Simulation summary

Task: estimate the transition-state theory on PBEsol with r²SCAN+rVV10's prefactor result for a lone molybdenum adatom at a close-packed step on Mo(110) whose edge has copper in every second site (remark: the same calculation in r2SCAN+rVV10 missed its lab check on barriers; the adatom is metastable, as it's lower once it enters or rearranges the surface; the added element's arrangement is assumed).
Answer: rate per path of hopping on the terrace (25 °C) 7.3 s⁻¹, rate per path of hopping on the terrace (100 °C) 1500 s⁻¹, rate per path of hopping on the terrace (250 °C) 610000 s⁻¹ and rate per path of hopping on the terrace (400 °C) 1.7e+07 s⁻¹

Q: What does transition-state theory on RPBE with r²SCAN+rVV10's prefactor give for a single Ir adatom at an A-type step on Ir(111) with 50% Zn in the edge row, at every other site (remark: the same calculation in r2SCAN+rVV10 missed its lab check on barriers; the adatom is metastable, as it's lower once it enters or rearranges the surface; the added element's arrangement is assumed)?
A: The rate per path of hopping on the terrace (25 °C) is 13000 s⁻¹, the rate per path of hopping on the terrace (100 °C) is 590000 s⁻¹, the rate per path of hopping on the terrace (250 °C) is 4.8e+07 s⁻¹ and the rate per path of hopping on the terrace (400 °C) is 5.5e+08 s⁻¹.

Task: estimate the transition-state theory on RPBE with PBEsol's prefactor result for a single Rh atom adsorbed at a close-packed step of Ta(110) (remark: the same calculation in r2SCAN+rVV10 missed its lab check on barriers).
Answer: rate per path of hopping on the terrace (25 °C) 150 s⁻¹, rate per path of hopping on the terrace (100 °C) 16000 s⁻¹, rate per path of hopping on the terrace (250 °C) 3e+06 s⁻¹ and rate per path of hopping on the terrace (400 °C) 5.7e+07 s⁻¹

Task: estimate the transition-state theory on PBEsol with r²SCAN+rVV10's prefactor result for a single W adatom at a close-packed step of W(110) (remark: the same calculation in r2SCAN+rVV10 missed its lab check on barriers).
Answer: rate per path of hopping on the terrace (25 °C) 3.1e-05 s⁻¹, rate per path of hopping on the terrace (100 °C) 0.071 s⁻¹, rate per path of hopping on the terrace (250 °C) 470 s⁻¹ and rate per path of hopping on the terrace (400 °C) 62000 s⁻¹

Q: What does transition-state theory on PBEsol give for a single Mo atom adsorbed at a close-packed step of Rh(100) (remark: the same calculation in r2SCAN+rVV10 missed its lab check on barriers)?
A: The rate per path of hopping on the terrace (25 °C) is 6.8e-11 s⁻¹, the rate per path of hopping on the terrace (100 °C) is 2.4e-06 s⁻¹, the rate per path of hopping on the terrace (250 °C) is 0.36 s⁻¹ and the rate per path of hopping on the terrace (400 °C) is 270 s⁻¹.

Q: What does transition-state theory on r²SCAN+rVV10 with PBEsol's prefactor give for one Cu adatom at the A step of Ru(0001), the step with a square microfacet (remark: this method missed its lab check on barriers; the slab's magnetism may be an artefact)?
A: The rate per path of hopping on the terrace (25 °C) is 1.6e+10 s⁻¹ and the rate per path of hopping on the terrace (100 °C) is 4.2e+10 s⁻¹.

Task: estimate the transition-state theory on r²SCAN+rVV10 result for an isolated Ir adatom at the B-type step (triangular microfacet) on Cu(111) (remark: this method missed its lab check on barriers; the adatom is metastable, as it's lower once it enters or rearranges the surface; only a scale, as the barrier is under 3 kT).
Answer: rate per path of hopping on the terrace (100 °C) 1.5e+11 s⁻¹, rate per path of hopping on the terrace (250 °C) 3.1e+11 s⁻¹ and rate per path of hopping on the terrace (400 °C) 4.7e+11 s⁻¹

Q: What does transition-state theory on PBEsol with r²SCAN+rVV10's prefactor give for a single Au adatom at an A step (with a square microfacet) of Al(111) (remark: the same calculation in r2SCAN+rVV10 missed its lab check on barriers; only a scale, as the barrier is under 3 kT)?
A: The rate per path of hopping on the terrace (250 °C) is 1.4e+11 s⁻¹ and the rate per path of hopping on the terrace (400 °C) is 2.4e+11 s⁻¹.